Simulation summary

compound, symmetry, system, method, "distance from the Re atom to its nearest neighbour, P (charge -1) [Å]", displacement of the Re atom from the lattice site (charge -1) [Å]
InAlP₂, "P-4m2, No. 115", point defect Re_Al, DD-RSH-CAM, 2.31, 0.13
InAl3P4, P-43m, "Re on In's site, an ordered alloy", DFT (r2SCAN), 2.34, 0.07